dissociation of adsorbed Al(CH3)2Cl into adsorbed Al(CH3)Cl and CH3 on mixed Al/Ni-terminated NiAl(110) precovered with 12.8 aluminum atoms per nm², periodic surface cell of 0.94 square nanometres / harmonic transition-state theory on RPBE//rev-vdW-DF2 (remark: may be too fast, as any rise to the separated fragments isn't counted) / log10 of the forward rate constant in s⁻¹ (200 °C): 11.4 / log10 of the forward rate constant in s⁻¹ (300 °C): 11.6 / log10 of the forward rate constant in s⁻¹ (400 °C): 11.7 / log10 of the reaction probability per collision from the gas (300 °C): -2.1
reaction Ti(HN(CH3)2)(N(CH3)2)N* → Ti(N(CH3)2)N* + HN(CH3)2* on N/Ti-terminated TiN(100) / harmonic transition-state theory on optB88-vdW//rev-vdW-DF2 (remark: the same calculation in rev-vdW-DF2 missed its lab check on barriers) / log10 of the forward rate constant in s⁻¹ (200 °C): 2.0 / log10 of the forward rate constant in s⁻¹ (300 °C): 3.9 / log10 of the forward rate constant in s⁻¹ (400 °C): 5.2 / log10 of the backward rate constant in s⁻¹ (300 °C, per site at unit coverages): 8.9
surface reaction CH3_ads → CH2_ads + H_ads on single-crystal Mo(110) / harmonic transition-state theory on RPBE//rev-vdW-DF2 / log10 of the forward rate constant in s⁻¹ (200 °C): 7.2 / log10 of the forward rate constant in s⁻¹ (300 °C): 8.2 / log10 of the forward rate constant in s⁻¹ (400 °C): 9.0 / log10 of the backward rate constant in s⁻¹ (300 °C, per site at unit coverages): 4.7
SiCl2I2* → SiCl2I* + I* on the Si-terminated NiSi2(111) surface / harmonic transition-state theory on r2SCAN+rVV10//rev-vdW-DF2 (remark: the same calculation in rev-vdW-DF2 missed its lab check on barriers) / log10 of the forward rate constant in s⁻¹ (200 °C): 7.7 / log10 of the forward rate constant in s⁻¹ (300 °C): 8.5 / log10 of the forward rate constant in s⁻¹ (400 °C): 9.2 / log10 of the backward rate constant in s⁻¹ (300 °C, per site at unit coverages): -3.6 / log10 of the reaction probability per collision from the gas (300 °C): -3.9
conversion of surface-bound cyclo[C(CHCH3)CHCHCHCH] to cyclo[C(CHCH2)CHCHCHCH] by O adatoms, with OH* as co-product, on Rh(211) / harmonic transition-state theory on r2SCAN+rVV10//rev-vdW-DF2 (remark: the same calculation in rev-vdW-DF2 missed its lab check on barriers; the slab's lower magnetic state isn't used) / log10 of the forward rate constant in s⁻¹ (200 °C, per site at unit coverages): 1.2 / log10 of the forward rate constant in s⁻¹ (300 °C, per site at unit coverages): 3.1 / log10 of the forward rate constant in s⁻¹ (400 °C, per site at unit coverages): 4.5 / log10 of the backward rate constant in s⁻¹ (300 °C, per site at unit coverages): -1.6
CHNH* → HCN* + H* on the Si-terminated (10-11) surface of hexagonal MoSi2 / harmonic transition-state theory on optB88-vdW//rev-vdW-DF2 (remark: the same calculation in rev-vdW-DF2 missed its lab check on barriers) / log10 of the forward rate constant in s⁻¹ (200 °C): 0.6 / log10 of the forward rate constant in s⁻¹ (300 °C): 2.8 / log10 of the forward rate constant in s⁻¹ (400 °C): 4.4 / log10 of the backward rate constant in s⁻¹ (300 °C, per site at unit coverages): 2.0
the reaction HCO* → CO* + H* on W(110) / harmonic transition-state theory on RPBE//rev-vdW-DF2 / log10 of the forward rate constant in s⁻¹ (200 °C): 6.4 / log10 of the forward rate constant in s⁻¹ (300 °C): 7.7 / log10 of the forward rate constant in s⁻¹ (400 °C): 8.7 / log10 of the backward rate constant in s⁻¹ (300 °C, per site at unit coverages): 4.7
the reaction COOH* → CO2* + H* on Ru(10-15) / harmonic transition-state theory on RPBE//rev-vdW-DF2 / log10 of the forward rate constant in s⁻¹ (200 °C): 4.0 / log10 of the forward rate constant in s⁻¹ (300 °C): 5.6 / log10 of the forward rate constant in s⁻¹ (400 °C): 6.7 / log10 of the backward rate constant in s⁻¹ (300 °C, per site at unit coverages): 3.3
reaction CH3NH* → CH2NH* + H* on Si-terminated ZrSi2(021) (axes c < a < b) / harmonic transition-state theory on r2SCAN+rVV10//rev-vdW-DF2 (remark: the same calculation in rev-vdW-DF2 missed its lab check on barriers) / log10 of the forward rate constant in s⁻¹ (200 °C): -1.5 / log10 of the forward rate constant in s⁻¹ (300 °C): 1.0 / log10 of the forward rate constant in s⁻¹ (400 °C): 2.7 / log10 of the backward rate constant in s⁻¹ (300 °C, per site at unit coverages): 4.5
decomposition of surface-bound CHCCHC to 2 surface-bound CHC fragments on the Ir(211) facet / harmonic transition-state theory on optB88-vdW//rev-vdW-DF2 (remark: the same calculation in rev-vdW-DF2 missed its lab check on barriers) / log10 of the forward rate constant in s⁻¹ (200 °C): -0.6 / log10 of the forward rate constant in s⁻¹ (300 °C): 1.9 / log10 of the forward rate constant in s⁻¹ (400 °C): 3.7 / log10 of the backward rate constant in s⁻¹ (300 °C, per site at unit coverages): -6.6
SiH2Cl2* → SiHCl2* + H* on the Si-terminated CoSi2(111) surface / harmonic transition-state theory on r2SCAN+rVV10//rev-vdW-DF2 (remark: the same calculation in rev-vdW-DF2 missed its lab check on barriers; the saddle is mainly another motion than the bond's breaking) / log10 of the forward rate constant in s⁻¹ (200 °C): 9.8 / log10 of the forward rate constant in s⁻¹ (300 °C): 10.2 / log10 of the forward rate constant in s⁻¹ (400 °C): 10.5 / log10 of the backward rate constant in s⁻¹ (300 °C, per site at unit coverages): -0.3 / log10 of the reaction probability per collision from the gas (300 °C): -2.7
CH4* -> CH3* + H* on γ-TiAl(110) with Al termination / harmonic transition-state theory on rev-vdW-DF2 (remark: this method missed its lab check on barriers) / log10 of the forward rate constant in s⁻¹ (200 °C): -4.1 / log10 of the forward rate constant in s⁻¹ (300 °C): -1.6 / log10 of the forward rate constant in s⁻¹ (400 °C): 0.1 / log10 of the reaction probability per collision from the gas (300 °C): -13.2
bond scission of adsorbed Mo(CO)2 that gives Mo(CO)* and CO* on the Si-terminated (110) surface of Mo3Si / harmonic transition-state theory on RPBE//rev-vdW-DF2 (remark: no saddle, as the path falls straight to the products) / log10 of the forward rate constant in s⁻¹ (200 °C): 6.2 / log10 of the forward rate constant in s⁻¹ (300 °C): 7.3 / log10 of the forward rate constant in s⁻¹ (400 °C): 8.0 / log10 of the backward rate constant in s⁻¹ (300 °C, per site at unit coverages): 8.2
the reaction Ta((CH3)3CN)(N(CH3)2)(NH3)* → Ta((CH3)3CN)(HN(CH3)2)(NH2)* on N-terminated ε-TaN(10-11) / harmonic transition-state theory on r2SCAN+rVV10//rev-vdW-DF2 (remark: the same calculation in rev-vdW-DF2 missed its lab check on barriers) / log10 of the forward rate constant in s⁻¹ (200 °C): -2.5 / log10 of the forward rate constant in s⁻¹ (300 °C): 0.2 / log10 of the forward rate constant in s⁻¹ (400 °C): 2.1 / log10 of the backward rate constant in s⁻¹ (300 °C): -0.9
the reaction CoCp(CO)2* + H* → Co(CO)2* + CpH* on Co(0001) / harmonic transition-state theory on r2SCAN+rVV10//rev-vdW-DF2 (remark: the same calculation in rev-vdW-DF2 missed its lab check on barriers; its magnetic state may differ from rev-vdW-DF2's; only an estimate, as no saddle converged) / log10 of the forward rate constant in s⁻¹ (200 °C, per site at unit coverages): -10.4 / log10 of the forward rate constant in s⁻¹ (300 °C, per site at unit coverages): -6.2 / log10 of the forward rate constant in s⁻¹ (400 °C, per site at unit coverages): -3.3 / log10 of the backward rate constant in s⁻¹ (300 °C, per site at unit coverages): -0.9
dissociation of Al(acac)(CH3)2* into Al(CH3)2* and acac* on Al/Ir-terminated IrAl(110), acac: acetylacetonate / harmonic transition-state theory on optB88-vdW//rev-vdW-DF2 (remark: the same calculation in rev-vdW-DF2 missed its lab check on barriers; a bond is so stretched that an adsorbate may be little more than its pieces; the saddle has no imaginary mode on a rigid slab; the barrier may be far too high, as the path may not begin at the reactant's lowest pose; DFT didn't follow the whole path) / log10 of the forward rate constant in s⁻¹ (200 °C): 0.1 / log10 of the forward rate constant in s⁻¹ (300 °C): 2.6 / log10 of the forward rate constant in s⁻¹ (400 °C): 4.4
the reaction Me-amd* + CH3CH2OH* → HMe-amd* + CH3CH2O* on Cu(111), HMe-amd: N,N'-dimethylacetamidine, Me-amd: N,N'-dimethylacetamidinate / harmonic transition-state theory on RPBE//rev-vdW-DF2 / log10 of the forward rate constant in s⁻¹ (200 °C, per site at unit coverages): 8.3 / log10 of the forward rate constant in s⁻¹ (300 °C, per site at unit coverages): 8.7 / log10 of the forward rate constant in s⁻¹ (400 °C, per site at unit coverages): 9.1 / log10 of the backward rate constant in s⁻¹ (300 °C, per site at unit coverages): 8.9
decomposition of adsorbed Si3H8 to adsorbed SiH3SiHSiH3 and adsorbed H on silicon-terminated TiSi(210) (indexed with b < c < a) / harmonic transition-state theory on optB88-vdW//rev-vdW-DF2 (remark: the same calculation in rev-vdW-DF2 missed its lab check on barriers; an adsorbate has partly split; it probably has a faster way to split) / log10 of the forward rate constant in s⁻¹ (200 °C): 7.2 / log10 of the forward rate constant in s⁻¹ (300 °C): 8.3 / log10 of the forward rate constant in s⁻¹ (400 °C): 9.0
CHNH* dissociation into CH* and NH* on the Hf/N-terminated HfN(100) surface / harmonic transition-state theory on RPBE//rev-vdW-DF2 (remark: the program warned about an electronic state; a much lower path may exist) / log10 of the forward rate constant in s⁻¹ (200 °C): -9.8 / log10 of the forward rate constant in s⁻¹ (300 °C): -5.8 / log10 of the forward rate constant in s⁻¹ (400 °C): -3.0 / log10 of the backward rate constant in s⁻¹ (300 °C, per site at unit coverages): 2.0
CH3CH2CH2* → CH3CHCH2* + H* on the Al-terminated Al3Ta(110) surface / harmonic transition-state theory on rev-vdW-DF2 (remark: this method missed its lab check on barriers) / log10 of the forward rate constant in s⁻¹ (200 °C): 2.9 / log10 of the forward rate constant in s⁻¹ (300 °C): 4.7 / log10 of the forward rate constant in s⁻¹ (400 °C): 6.0 / log10 of the backward rate constant in s⁻¹ (300 °C, per site at unit coverages): 10.9
SiBr3I* → SiBr2I* + Br* on the Si-terminated NbSi2(10-12) surface / harmonic transition-state theory on r2SCAN+rVV10//rev-vdW-DF2 (remark: the same calculation in rev-vdW-DF2 missed its lab check on barriers; only an estimate, as no saddle converged) / log10 of the forward rate constant in s⁻¹ (200 °C): 8.0 / log10 of the forward rate constant in s⁻¹ (300 °C): 8.8 / log10 of the forward rate constant in s⁻¹ (400 °C): 9.4 / log10 of the backward rate constant in s⁻¹ (300 °C, per site at unit coverages): -5.0 / log10 of the reaction probability per collision from the gas (300 °C): -3.0
dissociation of adsorbed SiClF3 into adsorbed SiF3 and an adsorbed Cl atom on Si-terminated PtSi(011) (axes b < a < c) / harmonic transition-state theory on rev-vdW-DF2 (remark: this method missed its lab check on barriers) / log10 of the forward rate constant in s⁻¹ (200 °C): 6.5 / log10 of the forward rate constant in s⁻¹ (300 °C): 7.5 / log10 of the forward rate constant in s⁻¹ (400 °C): 8.1 / log10 of the backward rate constant in s⁻¹ (300 °C, per site at unit coverages): -3.7 / log10 of the reaction probability per collision from the gas (300 °C): -6.2
the reaction tmm* → CH2C(CH)CH2* + H* on Ru/Si-terminated CsCl-type RuSi(110), tmm: trimethylenemethane / harmonic transition-state theory on r2SCAN+rVV10//rev-vdW-DF2 (remark: the same calculation in rev-vdW-DF2 missed its lab check on barriers) / log10 of the forward rate constant in s⁻¹ (200 °C): 2.8 / log10 of the forward rate constant in s⁻¹ (300 °C): 4.5 / log10 of the forward rate constant in s⁻¹ (400 °C): 5.8 / log10 of the backward rate constant in s⁻¹ (300 °C, per site at unit coverages): 8.6
reaction Al(C2H5)2(acac)* → Al(C2H5)2* + acac* on Al-terminated θ-CuAl2(001), acac: acetylacetonate / harmonic transition-state theory on optB88-vdW//rev-vdW-DF2 (remark: the same calculation in rev-vdW-DF2 missed its lab check on barriers; the surface itself rearranges; DFT didn't follow the whole path) / log10 of the forward rate constant in s⁻¹ (200 °C): 3.0 / log10 of the forward rate constant in s⁻¹ (300 °C): 4.9 / log10 of the forward rate constant in s⁻¹ (400 °C): 6.2 / log10 of the backward rate constant in s⁻¹ (300 °C, per site at unit coverages): 9.2 / log10 of the reaction probability per collision from the gas (300 °C): 0.0